- AlCo2Ta (No. 123): PBE frequency of the lowest Γ-point optical mode (negative values denote imaginary frequencies) 139.2 cm^-1
- MoSTe (No. 160), +3% biaxial strain in the (0001) plane: PET-OMAD-S+D3(BJ) (machine-learned potential) frequency of the lowest Γ-point optical mode (negative values denote imaginary frequencies) 164.2 cm^-1
- GaSrGeH (No. 156), +1% biaxial strain in the (10-10) plane: PBE frequency of the lowest Γ-point optical mode (negative values denote imaginary frequencies) 104.2 cm^-1
- AuAsTe2 (No. 156): SevenNet-0 (machine-learned potential) (remark: doubtful: it relaxed to a cell whose proportions differ from the given one's by over 8%) frequency of the lowest Γ-point optical mode (negative values denote imaginary frequencies) 31.06 cm^-1
- ZnCdMgO3 (No. 8), +1.5% shear strain between [010] and [001]: SevenNet-l3i5 (machine-learned potential) frequency of the lowest Γ-point optical mode (negative values denote imaginary frequencies) 88.27 cm^-1
- Sr2ZrSnO6 (P4/mmm): LDA frequency of the lowest Γ-point optical mode (negative values denote imaginary frequencies) -163.3 cm^-1
- rock-salt ZrN (Fm-3m), -0.75% uniaxial strain along [001]: optB88-vdW frequency of the lowest Γ-point optical mode (negative values denote imaginary frequencies) 474.9 cm^-1
- NbZrBa2O6 (No. 123): SevenNet-l3i5 (machine-learned potential) frequency of the lowest Γ-point optical mode (negative values denote imaginary frequencies) 72.50 cm^-1
- ordered In0.5Ga0.5As (No. 156): PBEsol frequency of the lowest Γ-point optical mode (negative values denote imaginary frequencies) 42.96 cm^-1
- GeBi2Te4, atomically thin sheet: PBEsol frequency of the lowest Γ-point optical mode (negative values denote imaginary frequencies) 28.87 cm^-1
- Sn3TiO8 (No. 121): PBEsol frequency of the lowest Γ-point optical mode (negative values denote imaginary frequencies) -104.9 cm^-1, direction-averaged optical dielectric constant 5.720, long-wavelength index of refraction (isotropic average) 2.392, linear birefringence (e-ray index minus o-ray index) -0.101
- Ga2S3 (No. 167), on the lattice of In2S3: PET-OMat-S (machine-learned potential) frequency of the lowest Γ-point optical mode (negative values denote imaginary frequencies) -85.66 cm^-1